DFT results

nitrogen at the coincidence-lattice interface between the (001) faces of Cu and TiN, A = 0.83 nm² per solute, coincidence lattice of 13:9 surface meshes, azimuthal rotation 33.7°, TiN strained by 1.5% and 1.5% by DFT-PBEsol (remark: the same calculation in r2SCAN missed its lab check; an idealized interface, with no sites tried inside the TiN) → change in Griffith work of interfacial separation per solute atom (Rice-Wang, negative if embrittling), solute on the copper fracture surface -0.89 eV